First-principles data

[GGA-PBE] CdZnAl4O8 [F-43m], Li_i^× center, 28-atom cell: theoretical largest eigenvalue gap in the neighborhood of the Fermi level = 2.924 eV, theoretical HOMO-LUMO gap = 0.000 eV
[HSE] wurtzite GaAs: theoretical largest eigenvalue gap in the neighborhood of the Fermi level = 1.435 eV, theoretical HOMO-LUMO gap = 1.435 eV; vs experiment: GaAs (phase not stated): band gap 1.4 eV (cesiated surface)
[HSE06@PBE] Li2Si2O5 [Ccc2]: theoretical largest eigenvalue gap in the neighborhood of the Fermi level = 7.228 eV, theoretical HOMO-LUMO gap = 7.228 eV
[r²SCAN] MgZnO2 [Amm2], under -0.5% of biaxial strain in the (10-10) plane: theoretical largest eigenvalue gap in the neighborhood of the Fermi level = 1.810 eV, theoretical HOMO-LUMO gap = 1.810 eV; vs experiment: Mg0.5Zn0.5O (alloy): band gap 4.5 eV (film)
[DFT-LDA] Sc2InN3 [Immm]: theoretical largest eigenvalue gap in the neighborhood of the Fermi level = 1.015 eV, theoretical HOMO-LUMO gap = 1.015 eV
[GGA-PBE] α-TeO2 [P41212], neutral H interstitial, 24-atom cell: theoretical largest eigenvalue gap in the neighborhood of the Fermi level = 2.683 eV, theoretical HOMO-LUMO gap = 0.000 eV; vs experiment: undoped TeO2 (α, P41212): optical gap 3.75 eV
[HSE06@PBE] HfSnO4 [Cmmm], under +1.6% of biaxial strain in the (100) plane ({110} on the underlying tetragonal axes): theoretical largest eigenvalue gap in the neighborhood of the Fermi level = 3.755 eV, theoretical HOMO-LUMO gap = 3.755 eV
[PBE+D3] Sn3GeO8 [Immm], H_i^× center, 24-atom cell: theoretical largest eigenvalue gap in the neighborhood of the Fermi level = 0.585 eV, theoretical HOMO-LUMO gap = 0.000 eV
[WC] Mg2ZnO3 [Immm], As_O center (site 1 of 2), 16.7% As (remark: doubtful: the moment doesn't fit the electron count, so bands are partly filled on this k-mesh): theoretical largest eigenvalue gap in the neighborhood of the Fermi level = 0.802 eV, theoretical HOMO-LUMO gap = 0.000 eV
[GGA-PBE] Sc2InGaO6 [R3], Pb_Ga center, 1 in 4: theoretical largest eigenvalue gap in the neighborhood of the Fermi level = 1.587 eV, theoretical HOMO-LUMO gap = 0.116 eV
[HSE06@PBE] GeC3 [P-4m2]: theoretical largest eigenvalue gap in the neighborhood of the Fermi level = 2.336 eV, theoretical HOMO-LUMO gap = 2.336 eV
[PBE0] Tl3VSe4 [I-43m], P substituting for Se, 12.5% P (remark: doubtful: the k-mesh, or the interpolation on it, may be too coarse): theoretical largest eigenvalue gap in the neighborhood of the Fermi level = 1.571 eV, total magnetic moment per cell = 0.250 μ_B, highest spin magnetic moment among all atomic sites = 0.125 μ_B
[HSE06@PBE] Ga2PAs [P2]: theoretical largest eigenvalue gap in the neighborhood of the Fermi level = 1.956 eV, theoretical HOMO-LUMO gap = 1.956 eV; vs experiment: GaP0.5As0.5 (alloy, F-43m): band gap 2.05 eV
[PBE0@PBE] W2Se3Te [P3m1], neutral Se vacancy (site 3 of 3), 24-atom cell: theoretical largest eigenvalue gap in the neighborhood of the Fermi level = 1.615 eV, theoretical HOMO-LUMO gap = 1.615 eV
[GGA-PBE] Zr2IrAuSn2 [R3m], Ru_Ir center, 1 in 4: theoretical largest eigenvalue gap in the neighborhood of the Fermi level = 1.172 eV, theoretical HOMO-LUMO gap = 0.000 eV
[HSE] CdZn2O3 [P21]: theoretical largest eigenvalue gap in the neighborhood of the Fermi level = 1.812 eV, theoretical HOMO-LUMO gap = 1.812 eV